Relaxed structures from a DFT study of a Si vacancy near the interface of nitrided SiO2 on the polar faces of 4H-SiC

They can include metastable forms and reference structures, such as a clean host or a free molecule. Learned potentials proposed many of the starting structures, and made any amorphous part.

A periodic cell (C83H3N13O62Si121, charge -1, net moment 1 μB), relaxed in r2SCAN:
282
Lattice="11.0972 0 0 -0.4268 11.089 0 -0.4669 -0.38 26.8402" pbc="T T T"
C 7.965 0.62 0.565
C 2.035 2.051 0.714
C 3.138 7.325 0.715
C 10.101 2.856 0.799
C 1.212 4.957 0.764
C 6.204 6.43 0.774
N 8.056 8.617 0.769
N 4.999 1.377 0.942
N 9.084 5.718 0.949
N 5.325 9.565 0.885
N 7.041 3.551 0.972
N 4.143 4.266 0.963
Si 10.824 6.163 1.005
N 2.493 10.324 0.993
O 0.338 8.676 1.063
N 10.638 10.939 1.098
Si 7.088 9.885 1.218
Si 9.708 1.055 1.345
Si 7.924 7.06 1.343
Si 4.965 7.854 1.274
Si 1.638 0.378 1.435
Si 6.674 1.858 1.359
Si 3.749 2.584 1.367
Si 0.741 3.285 1.405
Si 8.708 4.074 1.415
Si 5.787 4.732 1.433
Si 2.885 5.503 1.399
Si 2.002 8.705 1.445
Si 4.158 10.776 1.399
C 10.601 9.635 1.706
C -0.114 6.346 3.063
C 10.196 9.348 3.144
C 9.678 1.141 3.237
C 7.98 7.049 3.245
C 4.992 7.776 3.2
C 7.134 10.021 3.188
C 1.622 0.424 3.313
C 6.717 1.851 3.257
C 3.72 2.603 3.268
C 0.741 3.345 3.269
C 8.821 4.078 3.281
C 5.848 4.822 3.3
C 2.868 5.573 3.266
C 2.037 8.552 3.291
C 4.165 10.754 3.291
Si 9.711 7.574 3.741
Si 10.546 4.617 3.81
Si 1.57 6.813 3.823
Si 6.717 8.295 3.831
Si 8.834 10.497 3.823
Si 6.304 0.135 3.888
Si 3.321 0.894 3.929
Si 0.301 1.625 3.892
Si 8.409 2.358 3.892
Si 5.436 3.092 3.9
Si 2.45 3.841 3.893
Si 7.562 5.338 3.891
Si 4.578 6.068 3.883
Si 3.748 9.025 3.896
Si 0.767 9.792 3.93
C 10.557 4.608 5.732
C 1.585 6.806 5.748
C 9.712 7.566 5.697
C 8.852 10.484 5.742
C 6.294 0.146 5.796
C 3.311 0.891 5.818
C 0.306 1.626 5.785
C 8.421 2.362 5.787
C 5.442 3.101 5.793
C 2.454 3.846 5.783
C 7.563 5.334 5.783
C 4.581 6.072 5.781
C 6.704 8.287 5.758
C 3.733 9.017 5.798
C 0.751 9.762 5.808
Si 1.596 0.397 6.41
Si 9.697 1.117 6.383
Si 6.718 1.869 6.414
Si 3.738 2.619 6.412
Si 0.735 3.365 6.376
Si 8.847 4.104 6.37
Si 5.861 4.837 6.403
Si 2.874 5.58 6.384
Si -0.124 6.332 6.355
Si 8.002 7.065 6.365
Si 5.012 7.789 6.41
Si 2.023 8.52 6.41
Si 10.13 9.265 6.384
Si 7.144 10 6.393
Si 4.161 10.742 6.424
C 1.593 0.381 8.29
C 9.697 1.112 8.27
C 6.715 1.873 8.309
C 3.74 2.621 8.294
C 0.739 3.356 8.272
C 8.842 4.102 8.259
C 5.858 4.835 8.302
C 2.882 5.578 8.278
C -0.127 6.325 8.255
C 8 7.057 8.284
C 5.006 7.785 8.309
C 2.017 8.517 8.317
C 10.128 9.266 8.293
C 7.139 10.001 8.298
C 4.151 10.738 8.323
Si -0.11 -0.099 8.925
Si 7.995 0.636 8.927
Si 5.005 1.38 8.939
Si 2.039 2.098 8.881
Si 10.101 2.85 8.851
Si 7.143 3.606 8.921
Si 4.152 4.345 8.937
Si 1.167 5.112 8.87
Si 9.28 5.818 8.909
Si 6.29 6.558 8.928
Si 3.299 7.288 8.948
Si 0.3 8.03 8.935
Si 8.424 8.778 8.926
Si 5.433 9.503 8.943
Si 2.439 10.244 8.95
C 2.05 2.081 10.748
C 10.094 2.844 10.709
C 1.171 5.118 10.743
C -0.104 -0.092 10.838
C 7.995 0.64 10.831
C 4.998 1.376 10.838
C 7.147 3.607 10.825
C 9.281 5.81 10.825
C 6.287 6.554 10.835
C 8.423 8.785 10.83
C 5.423 9.491 10.849
C 4.154 4.341 10.856
C 3.288 7.279 10.864
C 0.288 8.025 10.857
C 2.43 10.235 10.869
Si 0.738 3.346 11.148
Si 9.715 1.152 11.431
Si 6.708 1.882 11.438
Si 8.874 4.073 11.43
Si 8.001 7.054 11.434
Si 1.595 0.403 11.497
Si 3.71 2.611 11.46
Si 5.874 4.832 11.474
Si 2.851 5.551 11.489
Si -0.113 6.285 11.484
Si 4.996 7.758 11.492
Si 1.991 8.501 11.491
Si 10.125 9.286 11.475
Si 7.129 10.005 11.452
Si 4.147 10.733 11.463
C 0.741 3.337 12.876
C 9.732 1.177 13.336
C 6.691 1.89 13.312
C 8.005 7.062 13.305
C 7.118 10.014 13.344
C 3.694 2.617 13.375
C 8.907 4.055 13.357
C 5.912 4.837 13.398
C 2.831 5.51 13.44
C 4.975 7.727 13.424
C 1.972 8.488 13.384
C 10.117 9.315 13.394
C 4.142 10.715 13.359
C 1.596 0.422 13.497
C -0.122 6.258 13.451
Si 6.261 0.164 13.947
Si 0.364 1.845 13.899
Si 8.412 2.364 13.929
Si 2.219 3.741 13.894
Si -0.369 4.388 13.902
Si 7.671 5.335 13.93
Si 3.688 8.986 13.942
Si 8.81 10.56 13.949
Si 3.339 0.893 14.008
Si 5.429 3.132 13.994
Si 9.681 7.585 13.968
Si 6.707 8.269 13.975
Si 4.561 5.967 14.066
Si 1.571 6.734 14.105
Si 0.723 9.748 14.079
C 0.738 3.305 15.198
O 7.966 5.45 15.548
H 6.723 8.263 15.457
O 3.64 0.972 15.636
O 8.392 2.195 15.572
O 3.488 8.942 15.569
O 8.558 10.746 15.587
N 6.305 0.411 15.693
O 4.568 5.68 15.713
N 9.509 7.77 15.685
N 5.382 3.104 15.76
N 0.738 9.431 15.832
N 1.633 6.795 15.898
Si 7.925 0.758 16.202
Si 5.061 1.464 16.298
H 0.721 3.279 16.288
Si 2.135 8.441 16.316
Si 8.996 6.313 16.453
Si 5.022 4.491 16.749
O 10.371 5.447 16.738
Si -0.623 8.778 16.71
Si 0.614 6.265 17.234
O 6.134 5.154 17.744
O 7.904 0.868 17.783
O 3.922 3.92 17.845
O 8.235 6.742 17.784
O 0.031 7.703 17.752
O 2.586 8.436 17.848
O 9.737 9.691 17.826
O 4.907 1.505 17.915
Si 6.883 6.335 18.558
O 1.131 5.675 18.685
O 5.964 7.667 18.679
O 0.311 0.623 18.812
Si 4.005 2.576 18.768
O 2.523 1.979 18.996
Si 10.012 10.467 19.215
Si 7.622 0.389 19.295
O 6.044 10.326 19.345
Si 2.478 8.844 19.395
O 2.104 10.417 19.428
Si 1.729 0.726 19.595
O 9.02 -0.211 19.796
Si 5.554 8.816 19.751
O 7.413 5.829 19.995
O 3.965 8.75 20.011
O 10.081 6.247 20.111
Si 0.626 6.403 20.103
O 1.441 7.832 20.137
O 7.407 1.74 20.151
O 4.648 2.783 20.225
O -0.385 9.786 20.547
Si 8.786 5.528 20.813
O 8.906 3.895 20.898
O 6.26 8.391 21.133
O 1.379 0.85 21.186
Si 7.909 2.699 21.375
O 0.993 5.734 21.538
Si 5.125 2.581 21.758
Si 0.18 10.644 21.833
O 6.533 3.369 21.937
O 7.557 10.407 22.13
O 5.465 1.043 22.16
O 8.633 6.111 22.305
O 8.636 1.803 22.515
Si 6.61 9.157 22.499
O 3.946 3.063 22.733
O 10.487 -0.003 22.769
O 1.229 9.865 22.79
Si 8.932 0.282 23.009
Si 1.231 5.798 23.143
O 5.274 9.736 23.196
Si 5.263 0.167 23.512
O 1.803 4.346 23.529
O 2.367 6.904 23.456
O 7.38 8.155 23.458
Si 7.799 6.61 23.593
O 6.446 5.716 23.721
O 3.689 0.202 23.78
Si 3.153 3.63 24.017
O 0.002 6.158 24.125
Si 2.026 10.333 24.135
O 8.577 -0.101 24.555
O 4.181 4.659 24.722
O 6.094 0.725 24.797
Si 5.295 5.825 24.844
O 4.572 7.278 24.765
Si 2.98 7.515 24.814
O 8.695 6.588 24.917
O 2.602 9.061 24.913
O 2.615 2.503 25.047
O 1.515 0.09 25.124
O -0.087 2.045 25.221
O 9.786 4.275 25.311
O 8.204 2.212 25.356
Si 10.069 5.887 25.394
Si 7.556 0.716 25.543
Si 1.411 1.606 25.686
Si 9.664 2.759 25.812
O 2.389 6.756 26.13
O 6.074 5.763 26.237
H 0.906 4.474 26.523

A periodic cell (C83H3N13O62Si121, charge -1, net moment 1 μB), relaxed in r2SCAN:
282
Lattice="11.0972 0 0 -0.4268 11.089 0 -0.4669 -0.38 26.8402" pbc="T T T"
C 7.981 0.69 0.548
C 0.485 7.65 0.496
C 2.077 2.099 0.729
C 3.269 7.28 0.682
N 11.072 0.139 0.84
C 10.104 2.97 0.813
C 6.278 6.459 0.782
N 8.101 8.664 0.808
N 5.004 1.385 0.936
C 1.206 5.028 0.87
N 5.345 9.579 0.874
N 2.444 10.288 0.936
N 7.079 3.597 0.979
N 4.178 4.283 0.98
N 9.206 5.82 0.995
Si 7.117 9.943 1.22
Si 9.777 1.099 1.291
Si 5.033 7.87 1.284
Si 2.018 8.625 1.313
Si 1.536 0.375 1.361
Si 6.69 1.881 1.351
Si 3.763 2.595 1.374
Si 0.753 3.298 1.43
Si 8.752 4.133 1.431
Si 5.821 4.758 1.444
Si 2.935 5.504 1.428
Si 7.985 7.114 1.393
Si 4.128 10.77 1.368
Si -0.227 6.164 1.468
C 9.669 1.14 3.224
C 4.984 7.776 3.203
C 1.975 8.505 3.203
C 7.111 10.032 3.192
C 1.588 0.392 3.273
C 6.702 1.857 3.252
C 3.711 2.597 3.275
C 0.735 3.33 3.3
C 8.815 4.088 3.306
C 5.842 4.823 3.313
C 2.869 5.568 3.294
C -0.136 6.293 3.302
C 7.962 7.043 3.292
C 4.13 10.745 3.263
C 10.107 9.255 3.449
Si 8.806 10.505 3.829
Si 6.272 0.137 3.876
Si 3.281 0.877 3.902
Si 0.284 1.593 3.884
Si 8.4 2.348 3.887
Si 5.422 3.087 3.905
Si 2.443 3.827 3.912
Si 10.531 4.554 3.918
Si 7.544 5.33 3.924
Si 4.576 6.066 3.901
Si 1.577 6.795 3.888
Si 9.658 7.532 3.901
Si 6.7 8.306 3.852
Si 3.705 9.015 3.854
Si 0.723 9.764 3.869
C 6.264 0.142 5.79
C 3.285 0.881 5.803
C 0.29 1.61 5.788
C 8.401 2.356 5.792
C 5.424 3.096 5.8
C 2.438 3.838 5.802
C 10.54 4.572 5.803
C 7.544 5.323 5.813
C 4.569 6.066 5.796
C 1.575 6.797 5.789
C 9.675 7.527 5.807
C 6.685 8.285 5.777
C 3.7 9.007 5.772
C 0.731 9.743 5.788
C 8.817 10.491 5.771
Si 1.576 0.377 6.4
Si 9.678 1.113 6.394
Si 6.699 1.861 6.416
Si 3.72 2.604 6.412
Si 0.726 3.335 6.405
Si 8.821 4.085 6.404
Si 5.842 4.825 6.42
Si 2.865 5.568 6.407
Si -0.139 6.306 6.407
Si 7.966 7.05 6.416
Si 4.987 7.788 6.41
Si 2 8.518 6.418
Si 10.106 9.263 6.393
Si 7.118 10.003 6.404
Si 4.133 10.734 6.41
C 1.577 0.371 8.288
C 9.682 1.11 8.283
C 6.699 1.866 8.314
C 3.725 2.609 8.298
C 0.728 3.342 8.295
C 8.821 4.093 8.286
C 5.839 4.826 8.317
C 2.869 5.568 8.296
C -0.138 6.311 8.292
C 7.972 7.049 8.319
C 4.984 7.782 8.313
C 2 8.514 8.325
C 10.112 9.264 8.305
C 7.117 9.998 8.31
C 4.132 10.729 8.316
Si -0.125 -0.102 8.931
Si 7.979 0.632 8.934
Si 4.99 1.37 8.938
Si 2.026 2.084 8.889
Si 10.086 2.842 8.869
Si 7.124 3.597 8.935
Si 4.136 4.332 8.947
Si 1.157 5.099 8.891
Si 9.26 5.81 8.931
Si 6.264 6.552 8.944
Si 0.284 8.027 8.947
Si 8.406 8.777 8.937
Si 5.413 9.499 8.946
Si 3.281 7.283 8.954
Si 2.422 10.239 8.952
C 10.081 2.842 10.725
C -0.115 -0.092 10.845
C 7.982 0.638 10.839
C 4.986 1.371 10.841
C 2.038 2.074 10.757
C 7.132 3.603 10.837
C 1.16 5.111 10.758
C 9.266 5.806 10.84
C 6.269 6.55 10.847
C 8.409 8.784 10.839
C 4.141 4.334 10.863
C 3.274 7.275 10.869
C 0.274 8.023 10.864
C 5.407 9.489 10.854
C 2.418 10.234 10.871
Si 0.727 3.34 11.158
Si 9.704 1.149 11.44
Si 6.694 1.878 11.445
Si 8.86 4.07 11.441
Si 7.984 7.053 11.44
Si 1.584 0.399 11.502
Si 3.699 2.605 11.466
Si 5.859 4.827 11.482
Si 2.84 5.546 11.493
Si -0.126 6.282 11.489
Si 4.98 7.756 11.496
Si 1.979 8.501 11.489
Si 10.113 9.286 11.477
Si 7.114 10.004 11.458
Si 4.134 10.731 11.465
C 0.731 3.334 12.885
C 9.722 1.176 13.344
C 6.68 1.889 13.319
C 7.994 7.063 13.31
C 3.685 2.616 13.381
C 8.897 4.056 13.367
C 5.9 4.837 13.403
C 2.822 5.508 13.439
C 4.964 7.728 13.425
C 1.964 8.492 13.38
C 10.109 9.318 13.394
C 7.107 10.014 13.35
C 4.133 10.718 13.361
C 1.588 0.422 13.503
C -0.132 6.259 13.452
Si 0.354 1.844 13.908
Si 8.403 2.364 13.933
Si 2.209 3.741 13.899
Si -0.378 4.388 13.909
Si 7.658 5.336 13.932
Si 3.681 8.99 13.935
Si 6.252 0.164 13.952
Si 3.33 0.893 14.015
Si 5.419 3.133 13.996
Si 9.673 7.589 13.962
Si 6.695 8.269 13.979
Si 8.801 10.559 13.951
Si 4.549 5.969 14.065
Si 1.565 6.74 14.085
Si 0.714 9.751 14.076
C 0.731 3.305 15.207
H 6.709 8.262 15.461
O 3.636 0.974 15.643
O 8.385 2.196 15.576
O 7.947 5.46 15.551
O 3.488 8.954 15.562
O 8.553 10.741 15.591
N 6.299 0.412 15.7
O 4.556 5.687 15.712
N 9.504 7.783 15.679
N 5.377 3.108 15.762
N 0.734 9.438 15.829
N 1.635 6.807 15.868
Si 7.921 0.757 16.201
Si 5.057 1.468 16.301
H 0.716 3.28 16.296
Si 2.133 8.45 16.299
Si 8.988 6.326 16.437
Si 5.018 4.5 16.743
O 10.361 5.45 16.706
Si -0.622 8.782 16.707
Si 0.614 6.265 17.176
O 6.133 5.17 17.729
O 0.03 7.689 17.733
O 7.919 0.87 17.781
O 3.923 3.936 17.845
O 8.237 6.771 17.768
O 2.592 8.438 17.828
O 9.761 9.695 17.838
O 4.907 1.517 17.919
Si 6.888 6.348 18.537
O 1.172 5.66 18.597
O 5.968 7.675 18.694
O 0.297 0.65 18.828
Si 4.006 2.592 18.765
O 2.522 1.998 18.987
Si 10.021 10.474 19.226
Si 7.631 0.39 19.287
O 6.04 10.341 19.333
Si 2.479 8.862 19.367
O 2.093 10.431 19.393
Si 1.73 0.745 19.586
Si 5.549 8.836 19.748
O 9.016 -0.231 19.797
O 7.453 5.817 19.95
Si 0.704 6.374 20.017
O 3.959 8.773 19.996
O 7.423 1.745 20.138
O 10.165 6.211 20.13
O 1.442 7.839 20.095
O 4.649 2.806 20.221
O -0.366 9.807 20.56
Si 8.822 5.523 20.766
O 8.941 3.895 20.876
O 6.24 8.437 21.144
O 1.41 0.867 21.182
Si 7.933 2.707 21.352
O 1.247 5.632 21.357
Si 5.15 2.599 21.743
Si 0.209 10.669 21.841
O 6.561 3.384 21.909
O 5.47 1.057 22.141
O 7.594 10.427 22.141
O 8.6 6.145 22.232
O 8.668 1.828 22.495
Si 6.61 9.207 22.503
O 4 3.085 22.746
O 10.518 0.027 22.776
O 1.266 9.897 22.795
Si 8.963 0.317 23.013
Si 1.357 5.756 22.96
O 5.307 9.797 23.239
O 2.372 6.916 23.424
O 7.347 8.169 23.45
Si 5.294 0.232 23.531
O 1.872 4.352 23.522
Si 7.761 6.63 23.509
O 6.468 5.685 23.706
O -0.054 6.084 23.68
O 3.726 0.222 23.83
Si 3.212 3.628 24.04
Si 2.049 10.359 24.154
O 8.599 -0.022 24.559
O 4.624 7.292 24.643
O 6.145 0.859 24.768
O 4.232 4.659 24.752
Si 5.329 5.839 24.84
O 8.725 6.61 24.798
Si 3.035 7.52 24.768
O 2.6 9.049 24.905
Si 10.148 5.962 25.004
O 1.528 0.132 25.116
O 2.66 2.515 25.061
O -0.032 2.163 25.224
O 8.284 2.328 25.332
O 9.968 4.431 25.415
Si 7.601 0.828 25.543
Si 1.437 1.64 25.715
Si 9.732 2.863 25.847
O 2.576 6.689 26.098
O -0.138 7.112 26.06
O 6.12 5.84 26.229
H 0.78 4.643 26.619

A periodic cell (C83H3N13O62Si121, charge -1, net moment 1 μB), relaxed in r2SCAN:
282
Lattice="11.0972 0 0 -0.4268 11.089 0 -0.4669 -0.38 26.8402" pbc="T T T"
C 7.959 0.695 0.568
C 2.017 1.979 0.72
C 3.324 7.268 0.703
C 10.117 2.861 0.82
C 1.278 4.925 0.82
C 6.395 6.542 0.767
N 5.024 1.379 0.939
N 5.467 9.571 0.903
N 7.091 3.591 0.981
N 4.221 4.268 0.97
N 9.209 5.728 1.005
N 8.547 8.85 1.035
N 2.536 10.272 0.965
N 10.495 10.828 1.024
Si -0.159 6.107 1.175
Si 5.075 7.873 1.289
Si 7.23 10.026 1.344
Si 1.554 0.232 1.383
Si 9.696 0.989 1.381
Si 6.687 1.895 1.364
Si 3.762 2.564 1.364
Si 0.762 3.243 1.422
Si 8.768 4.075 1.439
Si 5.869 4.782 1.442
Si 2.964 5.484 1.411
Si 8.135 7.103 1.411
Si 2.127 8.608 1.4
Si 4.207 10.763 1.383
C 9.556 9.814 1.768
C -0.095 6.352 3.118
C 5.008 7.778 3.21
C 10.081 9.315 3.166
C 1.583 0.384 3.266
C 9.678 1.168 3.273
C 6.716 1.866 3.264
C 3.715 2.595 3.262
C 0.751 3.333 3.286
C 8.83 4.09 3.305
C 5.863 4.836 3.308
C 2.891 5.567 3.278
C 7.99 7.062 3.279
C 2.035 8.529 3.272
C 7.106 10.039 3.256
C 4.16 10.75 3.276
Si 10.557 4.599 3.841
Si 1.595 6.806 3.844
Si 9.708 7.58 3.815
Si 0.702 9.752 3.847
Si 8.817 10.522 3.833
Si 6.28 0.154 3.909
Si 3.291 0.872 3.893
Si 0.292 1.613 3.894
Si 8.413 2.369 3.913
Si 5.431 3.097 3.899
Si 2.455 3.835 3.898
Si 7.569 5.341 3.912
Si 4.589 6.073 3.897
Si 6.71 8.309 3.87
Si 3.742 9.025 3.886
C 9.705 7.56 5.739
C 6.276 0.158 5.81
C 3.291 0.884 5.795
C 0.301 1.623 5.788
C 8.411 2.371 5.805
C 5.432 3.107 5.794
C 2.451 3.846 5.788
C 10.557 4.606 5.752
C 7.56 5.34 5.799
C 4.581 6.076 5.791
C 1.585 6.801 5.759
C 6.701 8.293 5.782
C 3.724 9.02 5.793
C 0.716 9.749 5.759
C 8.827 10.504 5.777
Si 1.578 0.382 6.388
Si 9.687 1.121 6.398
Si 6.709 1.878 6.424
Si 3.728 2.612 6.405
Si 0.735 3.357 6.383
Si 8.842 4.107 6.386
Si 5.855 4.839 6.412
Si 2.873 5.578 6.393
Si -0.124 6.329 6.376
Si 7.993 7.067 6.392
Si 5.003 7.795 6.419
Si 2.005 8.525 6.395
Si 10.109 9.279 6.391
Si 7.134 10.015 6.412
Si 4.144 10.745 6.421
C 1.583 0.375 8.278
C 9.691 1.121 8.285
C 6.706 1.879 8.318
C 3.732 2.618 8.291
C 0.734 3.356 8.278
C 8.836 4.108 8.272
C 5.851 4.836 8.309
C 2.877 5.578 8.284
C -0.131 6.325 8.269
C 7.991 7.06 8.302
C 4.996 7.789 8.316
C 2.005 8.523 8.309
C 10.119 9.27 8.301
C 7.125 10.007 8.314
C 4.139 10.741 8.322
Si -0.118 -0.095 8.928
Si 7.987 0.642 8.936
Si 4.997 1.381 8.941
Si 2.031 2.093 8.877
Si 10.095 2.854 8.862
Si 7.136 3.609 8.93
Si 4.144 4.343 8.939
Si 1.163 5.111 8.877
Si 9.274 5.821 8.921
Si 6.279 6.561 8.937
Si 3.288 7.293 8.947
Si 0.292 8.036 8.938
Si 8.414 8.785 8.935
Si 5.421 9.508 8.949
Si 2.428 10.246 8.948
C 2.043 2.081 10.747
C 10.087 2.85 10.718
C 1.165 5.12 10.748
C -0.11 -0.087 10.842
C 7.988 0.646 10.839
C 4.991 1.379 10.841
C 7.141 3.611 10.833
C 9.275 5.814 10.834
C 6.279 6.557 10.842
C 8.416 8.79 10.838
C 4.147 4.342 10.857
C 3.279 7.283 10.864
C 0.281 8.029 10.859
C 5.413 9.496 10.855
C 2.422 10.239 10.869
Si 0.732 3.348 11.152
Si 9.709 1.156 11.437
Si 6.7 1.886 11.444
Si 8.867 4.077 11.437
Si 7.993 7.059 11.439
Si 1.588 0.405 11.499
Si 3.703 2.613 11.461
Si 5.866 4.835 11.479
Si 2.845 5.554 11.489
Si -0.119 6.289 11.486
Si 4.986 7.762 11.495
Si 1.984 8.506 11.49
Si 10.119 9.29 11.477
Si 7.12 10.01 11.457
Si 4.138 10.737 11.465
C 0.736 3.34 12.879
C 9.726 1.181 13.341
C 6.684 1.894 13.318
C 7.999 7.066 13.309
C 7.111 10.018 13.349
C 3.688 2.621 13.377
C 8.902 4.06 13.363
C 5.904 4.841 13.402
C 2.825 5.514 13.438
C 4.968 7.731 13.425
C 1.967 8.494 13.383
C 10.112 9.32 13.395
C 4.135 10.721 13.361
C 1.591 0.426 13.5
C -0.127 6.263 13.451
Si 0.358 1.849 13.903
Si 8.406 2.368 13.933
Si 2.213 3.746 13.896
Si -0.374 4.393 13.905
Si 7.663 5.339 13.932
Si 3.683 8.992 13.94
Si 6.254 0.169 13.951
Si 3.332 0.897 14.012
Si 5.422 3.136 13.996
Si 9.676 7.59 13.966
Si 6.699 8.273 13.978
Si 8.805 10.564 13.951
Si 4.553 5.971 14.066
Si 1.567 6.741 14.097
Si 0.717 9.753 14.079
C 0.734 3.31 15.202
H 6.714 8.266 15.46
O 3.634 0.976 15.641
O 8.386 2.199 15.576
O 7.957 5.457 15.551
O 3.486 8.95 15.568
O 8.554 10.747 15.59
N 6.298 0.415 15.698
O 4.555 5.684 15.713
N 9.506 7.777 15.684
N 5.373 3.107 15.762
N 0.734 9.437 15.832
N 1.633 6.804 15.886
Si 7.92 0.76 16.202
Si 5.054 1.468 16.302
H 0.718 3.284 16.291
Si 2.132 8.449 16.31
Si 8.992 6.321 16.447
Si 5.011 4.495 16.746
O 10.365 5.451 16.727
Si -0.624 8.781 16.71
Si 0.615 6.266 17.211
O 6.129 5.16 17.731
O 0.03 7.698 17.745
O 7.908 0.867 17.783
O 3.916 3.928 17.849
O 8.231 6.758 17.776
O 2.583 8.444 17.841
O 9.743 9.692 17.833
O 4.902 1.514 17.921
Si 6.88 6.336 18.544
O 1.153 5.667 18.647
O 5.959 7.664 18.688
O 0.299 0.632 18.826
Si 3.999 2.586 18.773
O 2.517 1.984 19.001
Si 10.009 10.467 19.223
Si 7.619 0.383 19.29
O 6.036 10.326 19.336
Si 2.472 8.85 19.387
O 2.093 10.421 19.427
Si 1.722 0.733 19.601
Si 5.545 8.819 19.75
O 9.01 -0.226 19.799
O 7.428 5.807 19.965
O 3.956 8.755 20.006
O 7.403 1.732 20.148
O 10.117 6.215 20.108
Si 0.659 6.381 20.069
O 1.436 7.83 20.121
O 4.636 2.801 20.233
O -0.387 9.791 20.558
Si 8.8 5.508 20.777
O 8.92 3.877 20.882
O 6.243 8.408 21.139
O 1.379 0.855 21.193
Si 7.915 2.689 21.366
O 1.096 5.683 21.471
Si 5.13 2.593 21.76
Si 0.186 10.646 21.842
O 6.546 3.37 21.927
O 7.58 10.395 22.15
O 5.461 1.049 22.15
O 8.615 6.113 22.255
O 8.645 1.799 22.508
Si 6.603 9.167 22.506
O 10.499 -0.006 22.79
O 3.975 3.076 22.764
O 1.248 9.864 22.784
Si 8.943 0.286 23.024
Si 1.284 5.783 23.076
O 5.288 9.766 23.222
O 2.381 6.906 23.444
Si 5.271 0.198 23.52
Si 7.764 6.587 23.532
O 7.342 8.132 23.455
O 1.838 4.353 23.552
O 6.44 5.665 23.691
O 3.698 0.212 23.796
O -0.025 6.151 23.946
Si 3.18 3.627 24.054
Si 2.041 10.328 24.134
O 8.572 -0.065 24.574
O 4.62 7.282 24.68
O 6.105 0.794 24.787
O 4.213 4.646 24.773
Si 5.319 5.825 24.84
O 8.673 6.55 24.846
Si 3.029 7.51 24.793
O 2.626 9.051 24.9
O 1.515 0.082 25.11
O 2.623 2.5 25.074
O -0.078 2.057 25.218
Si 10.089 5.914 25.218
O 8.232 2.272 25.353
O 9.885 4.319 25.377
Si 7.562 0.784 25.549
Si 1.411 1.591 25.695
Si 9.697 2.786 25.845
O 2.537 6.717 26.124
O 6.139 5.841 26.217
H 0.902 4.497 26.57
O -0.488 6.622 26.602
